Zn4S3Te (space group R3m), (11-20) surface, 9.8 Å film | DFT-PBEsol | EA: 3.67 eV
PbGe₂F₆ (space group C2/m), (0 1 0)-oriented surface, d_slab = 6.9 Å | HISS+SOC (remark: doubtful: the cells may differ in a second way, such as a distortion that only some of them made, so their differences needn't come from the stated change) | EA: 2.44 eV
Mo2RuTe4 (space group P-1), (001) surface, 14.1 Å film | HSEsol | EA: 4.61 eV
CsAc₂F₇ (space group Cmmm), (1 0 0)-oriented surface, d_slab = 11.6 Å | DFT (r2SCAN) | EA: 1.50 eV
LaAlWO₆ (space group P312), (112̄0)-oriented surface, d_slab = 7.6 Å | HISS+SOC | EA: 3.33 eV
ordered ZnSe₀.₅Te₀.₅ (space group Cm), (0 1 0)-oriented surface, d_slab = 4.1 Å | DFT (r2SCAN) | EA: 2.91 eV
La2Ti2O7, (110) film, about 12 Å thick (on the ordered crystal's own axes) | HISS | EA: 1.49 eV
Si₂CSn (space group Fmm2), (1 0 0)-oriented surface, d_slab = 5.5 Å | DFT-PBEsol | EA: 4.61 eV
KLuO₂ (space group R3̄m), (112̄0)-oriented surface, d_slab = 10.1 Å | hybrid DFT (HSE06) | EA: 1.06 eV
SrB₂C₂ (space group P4/mbm), (1 0 0)-oriented surface, d_slab = 13.5 Å | HSEsol+SOC | EA: 3.96 eV
Al₂B₂N₃As (space group Cm), (0 1 0)-oriented surface, d_slab = 6.6 Å | optB88-vdW | EA: 3.69 eV
Ba₂SrWO₆ (space group C2/m), (0 1 0)-oriented surface, d_slab = 9.0 Å | DFT (r2SCAN) | EA: 2.51 eV
UBi₂O₆ (space group P3̄m1), (112̄0)-oriented surface, d_slab = 3.9 Å | hybrid DFT (HSE06) | EA: 3.09 eV
LaH₂I (space group P3̄m1), atomically thin sheet, 2-layer stack | r2SCAN+D3(BJ)+SOC | EA: 3.77 eV
Zn5S2Te3 (space group I-4m2), (100) surface, 8.2 Å film | DFT-PBEsol | EA: 3.63 eV
ScGeBiTe₄ (space group R3m), atomically thin sheet, thickness 1 layer | vdW-DF2 (remark: doubtful) | EA: 4.93 eV
ZrPbO₄ (space group I4₁md), (1 1 0)-oriented surface, d_slab = 7.4 Å | DFT (r2SCAN) | EA: 6.26 eV
CaAuBiSe₃ (space group P2₁/m), (0 1 0)-oriented surface, d_slab = 8.1 Å | hybrid DFT (HSE06) | EA: 3.64 eV
PtSiS (space group Pca21), (100) surface, 8.6 Å film | hybrid DFT (HSE06) | EA: 4.59 eV
rutile GeO2 (space group P42/mnm), (100) surface, 8.9 Å film | DFT-PBEsol | EA: 6.18 eV
ordered PbS₀.₇₅Se₀.₂₅ (space group Pmmn), (1 0 0)-oriented surface, d_slab = 8.4 Å | hybrid DFT (HSE06) | EA: 3.09 eV
gamma′-GaSe, atomically thin sheet, 2-layer stack | rev-vdW-DF2 | EA: 4.41 eV; vs expt.: GaSe (phase not stated): electron affinity = 3.35 eV
AlBAs₂ (space group R3m), (112̄0)-oriented surface, d_slab = 7.3 Å | HISS | EA: 4.16 eV
Bi₃SbS₆, (110) slab, approximately 8 Å thick, indexed in the unit cell of the ordered structure | PBEsol+D3(BJ) | EA: 4.41 eV
α-OsP₄, (0 1 0)-oriented surface, d_slab = 14.0 Å | HISS | EA: 4.80 eV
Hf₄TiSSe₉ (space group Cm), atomically thin sheet, thickness 1 layer | r2SCAN+D3(BJ) | EA: 5.37 eV
GdCuO₂, (112̄0) slab, approximately 7 Å thick, indexed in the unit cell of the ordered structure | hybrid DFT (HSE06) | EA: 1.40 eV
CaAl₂O₄ (space group P2₁/m), (0 1 0)-oriented surface, d_slab = 5.7 Å | DFT-PBEsol | EA: 1.65 eV
BaLa2O2 (space group I4/mmm), (101) surface, 4.1 Å film | hybrid DFT (HSE06) (remark: doubtful: this k-mesh is coarse for a metal) | EA: 1.96 eV
CuIrS2 (space group C2/m), (100) surface, 5.8 Å film | DFT (LDA) (remark: doubtful: the cells may differ in a second way, such as a distortion that only some of them made, so their differences needn't come from the stated change) | EA: 3.93 eV
Zn₆Se₅Te (space group P31m), (101̄0)-oriented surface, d_slab = 12.1 Å | PBEsol+D3 | EA: 3.91 eV
NaH₃O₂ (space group Pbca), atomically thin sheet, 2-layer stack | optB88-vdW | EA: 1.24 eV